Compound  Space group  Theory  Result
NaGeP  R3m, No. 160  SCAN  calculated smallest direct gap 1.846 eV
Cd4MgSe2Te3  Imm2  HSE06  calculated band gap 1.64 eV